Calculated properties

r²SCAN+rVV10 run on ZrHf2S6, free-standing 2D crystal finished: mh* (harmonic average over directions) = 0.265 mₑ
r²SCAN+D3(BJ)-ATM run on Li2In2SeS3 (space group C2) finished: mh* (harmonic average over directions) = 0.614 mₑ
PBEsol run on GeP, free-standing 2D crystal, biaxial strain ε∥ = -2.4% (remark: doubtful) finished: mh* (harmonic average over directions) = 0.320 mₑ
r²SCAN run on rhombohedral ordered In1.5Ga0.5O3 (space group #146) (remark: doubtful) finished: mh* (harmonic average over directions) = 1.721 mₑ
PBE run on monoclinic ordered Si0.5Ge0.5O2 (space group #4), under biaxial strain of -3% in the (001) plane (remark: doubtful) finished: mh* (harmonic average over directions) = 3.300 mₑ
r²SCAN+D3(BJ) run on NaCdHBr2 (space group Pmmm) finished: mh* (harmonic average over directions) = 0.830 mₑ
PBEsol run on MgCdAl4O8 (space group F-43m), on the lattice of MgZnAl4O8 (remark: doubtful) finished: mh* (harmonic average over directions) = 1.109 mₑ
PBEsol run on trigonal ordered In0.5Al0.5Sb (space group #156), under biaxial strain of -0.5% in the (0001) plane finished: mh* (harmonic average over directions) = 0.087 mₑ, strain energy Es = 0.696 meV atom⁻¹, average in-plane normal stress (+ tensile, − compressive) = -0.524 GPa
LDA run on ScIn2AlO6 (space group Cm), +1% biaxial strain in the (010) plane (remark: doubtful) finished: mh* (harmonic average over directions) = 2.799 mₑ
PBEsol run on PbCdSSe (space group P3m1) finished: mh* (harmonic average over directions) = 0.658 mₑ
WC run on SrLaGaO4 (space group I4mm), +1.5% biaxial strain in the (110) plane, other dimensions held (remark: doubtful) finished: mh* (harmonic average over directions) = 2.422 mₑ
PBE run on trigonal Mg3CdZn2Se6 (space group #156), +3.38% shear deformation between [1-100] and [0001] finished: mh* (harmonic average over directions) = 0.448 mₑ, strain energy Es = 1.398 meV atom⁻¹, τ = 0.500 GPa
r²SCAN run on HgMgS2 (space group P3m1) finished: mh* (harmonic average over directions) = 0.355 mₑ
LDA run on triclinic ordered ZrBr2.5Cl1.5 (space group #1), under biaxial strain of -2.4% in the (010) plane (remark: doubtful) finished: mh* (harmonic average over directions) = 1.185 mₑ
PBEsol run on orthorhombic Ta2O5 (space group #59), -1.5% axial strain in the [001] direction (remark: doubtful) finished: mh* (harmonic average over directions) = 2.094 mₑ
PBE run on SiGe3O8 (space group C2) finished: mh* (harmonic average over directions) = 2.645 mₑ
PBEsol run on trigonal Ba3SrTa2O9 (space group #164), under biaxial strain of +2% in the (11-20) plane finished: mh* (harmonic average over directions) = 1.681 mₑ, strain energy Es = 6.277 meV atom⁻¹, average in-plane normal stress (+ tensile, − compressive) = 3.322 GPa
r²SCAN run on LuTaO4 (space group Imm2) (remark: doubtful) finished: mh* (harmonic average over directions) = 1.303 mₑ
PBE run on trigonal ZnS (space group #156), under biaxial strain of +2.4% in the (0001) plane finished: mh* (harmonic average over directions) = 0.395 mₑ, strain energy Es = 9.598 meV atom⁻¹, average in-plane normal stress (+ tensile, − compressive) = 3.231 GPa; vs observed: unstrained ZnS (phase not stated): hole mass = 0.59 m_e
PBE+D3 run on monoclinic ordered Cd0.25Zn0.75O (space group #8), under biaxial strain of +2% in the (100) plane finished: mh* (harmonic average over directions) = 0.272 mₑ
PBE run on orthorhombic LaScO3 (space group #62), under biaxial strain of -2% in the (001) plane finished: mh* (harmonic average over directions) = 0.985 mₑ
GLLB-SC run on LiNbO3-type ZnGeO3 (space group R3c), +1% biaxial strain in the (10-10) plane finished: mh* (harmonic average over directions) = 2.950 mₑ
r²SCAN run on K2BiAsSnS6 (space group P3), +3% biaxial strain in the (0001) plane finished: mh* (harmonic average over directions) = 1.232 mₑ, strain energy Es = 13.38 meV atom⁻¹, average in-plane normal stress (+ tensile, − compressive) = 2.591 GPa
LDA run on Mg3HgS2Se2 (space group Cm) (remark: doubtful) finished: mh* (harmonic average over directions) = 0.698 mₑ